Simulation summary

| compound | symmetry | case | theory | result |
|---|---|---|---|---|
| Y2Mn2O7 | Fd-3m | +2% biaxial strain in the (110) plane | DFT-PBEsol | hole effective mass mh* harmonically averaged over directions 1.812 m_e; maximum spin magnetic moment on a single atom 2.808 μB; strain-induced change in total energy 9.995 meV/atom; mean in-plane normal stress in the tension-positive convention 7.488 GPa |
| Cd4S3Te | Cm | at 4 GPa | DFT-PBE | hole effective mass mh* harmonically averaged over directions 0.269 m_e |